Calculated properties

Q: What does r²SCAN give for an In atom occupying a Si lattice site (In(Si)) in IrSi (iridium monosilicide) (#62) (remark: not checked against measurements)?
A: The In impurity formation energy, referenced to bulk In and bulk Si is 1.89 eV.

Q: What does r²SCAN + Landauer transport give for Mn substituting for Si at the (101) twin boundary in MnP-type NiSi (1.98 solute atoms per nm²) (remark: this method missed its lab check on pure metals' clean boundaries; a lower structure may exist; what a magnetic solute adds depends strongly on the functional; may not be converged)?
A: The specific resistance, ↑ spin channel only is 4.82 fΩ m² and the specific resistance, ↓ spin channel only is 5.02 fΩ m².

Task: estimate the rev-vdW-DF2 result for HCOOH* → HCOO* + H* on Rh(111) precovered with 1.3 hfac nm⁻² (1.57 nm² cell, hfac: hexafluoroacetylacetonate) (remark: this method missed its lab check on clean surfaces' barriers).
Answer: activation energy (Ea) relative to the adsorbed reactant state 0.46 eV and reverse reaction barrier with respect to separately adsorbed products 1.03 eV

Q: What does RPBE//rev-vdW-DF2 give for SiH4 adsorbed on Ni-terminated δ-Ni2Si(100) (axes b < a < c) precovered with 13.4 Si per nm² (1.05 nm² cell) (remark: the same calculation in rev-vdW-DF2 missed its lab check on clean surfaces; it binds differently on the clean surface)?
A: The ΔE_ads relative to the clean surface (positive = weaker adsorption) is 1.24 eV.

Q: What does r²SCAN+rVV10 give for sodium- and yttrium-codoped wurtzite ZnO, with 16.7% and 16.7% of cation sites occupied, respectively (stress-free, one quasi-random Zn32Na8Y8O48 cell, lowest unconstrained path found for polarization reversal in 48 formula units) (remark: not checked against measurements)?
A: The polarization switching barrier is 21.3 meV per formula unit.

Task: estimate the r²SCAN + T-matrix and Boltzmann transport result for Nb on Si's site in 4H-SiC (P63mc) (4H polytype, quasi-cubic (k) Si site, neutral, 1 unpaired electron, averaged over directions) (remark: this method missed its lab check; leaves out scattering by the defect's spin or reorientation; rough, as its electronic state depends on the k-points; the force constants are rough).
Answer: n_defect for a 10% reduction in κL at room temperature 1.5e+18 cm^-3 and n_defect for a 50% reduction in κL at room temperature 3.9e+19 cm^-3

Q: What does LC-ωPBE-D3(BJ)/SMD//B3LYP-D4 give for the aqueous-phase reaction of HF2⁻ with Si(OH)3-SiF3 (Si cluster model) that breaks the Si-Si bond (3 further explicit waters, etchant at 1 mol/L, associative path) (remark: this method missed its lab check)?
A: The Gibbs free energy barrier at 25 °C (largest rise from the reactants or any preceding minimum) is 34.8 kJ mol⁻¹ and the decadic logarithm of the Eyring–Polanyi rate per bond in s⁻¹ at 25 °C with etchant at 1 mol dm⁻³ is 6.7.

Q: What does LDA on r²SCAN+rVV10 geometries give for an orthorhombic (Pca2_1) Hf0.5Zr0.5O2(001) ferroelectric capacitor with Mo(110) electrodes at zero bias (8 cation planes thick, ordered alloy, bcc Mo strained to fit the film, abrupt single-domain model, polarization counted from cubic fluorite, with Zn in place of all the outermost cations and 1 O removed for each outermost cation at its top interface, at the top electrode) (remark: the same calculation in r2SCAN+rVV10 missed its lab check; includes any change in the interface's bonding)?
A: The change in electron Schottky barrier height on polarization reversal (P away from minus toward the electrode) is 0.67 eV.

Task: estimate the r²SCAN on r²SCAN+rVV10 geometries result for a C atom (in C6H16HfN2; bonded to 3 H and N; one of 2 alike) of the adsorbed product of the step O-H* + O-Hf(NEtMe)3* → (O)2Hf(NEtMe)2* + HNEtMe (earlier: Hf(NEtMe)4 binds at O-H and loses NEtMe as HNEtMe) on hydroxylated m-ZrO2(-111) at a bridging OH coverage of 4.5 nm⁻² (coverage 0.75 per nm²) (remark: the product may have lower forms).
Answer: Q_Bader of C (ground state) 0.33 e, Q_Bader of C (final state, incl. core-hole charge) -0.74 e, change in adsorbate Bader electron population from the ground state to the core-hole state (overestimates electron transfer) 0.15 and range (max − min) of C 1s shifts over like atoms in the initial-state approximation 0.25 eV

Task: estimate the PBEsol on r²SCAN geometries result for Au on Si's site in Mo3Si (Pm-3n) (rich limits set by the pure elements or spontaneous vacancies, ignoring other compounds) (remark: not checked against measurements).
Answer: defect formation energy of dissolved Au, Mo-rich chemical potentials, bulk Au reference 0.49 eV and defect formation energy of dissolved Au, Si-rich chemical potentials, bulk Au reference 1.97 eV

Q: What does optB88-vdW//rev-vdW-DF2 give for the AlClI3* → AlClI2* + I* step on Al-terminated D0₂₃-ZrAl3(110) (remark: this method puts whole depositions too far uphill)?
A: The energy change of the surface reaction, each species adsorbed on its own is -1.16 eV.

Task: estimate the scalar-relativistic r²SCAN result for an isolated neutral Lu–Ta atom pair (lowest electronic state found, positive if the Ta end is positive).
Answer: μ(R = 0.4 Å) -0.50 D, μ(R = 0.45 Å) -1.04 D, μ(R = 0.5 Å) 0.52 D, μ(R = 0.6 Å) 0.19 D, μ(R = 0.7 Å) -0.31 D and μ(R = 0.8 Å) 0.11 D